Calculated properties

[rVV10] NaAgGa₈ [C2/m, no. 12] (remark: doubtful): average DOS within approximately ±0.2 eV of the Fermi level = 0.268 states/eV per atom